DFT results

Within GGA-PBE, K2Li8TaNbO10 (No. 1) (remark: doubtful: it includes the strain energy of another functional's geometry) is found to have an enthalpy of mixing ΔH_mix from the P-1 end members KLi4NbO5 and KLi4TaO5 of -0.463 meV/atom.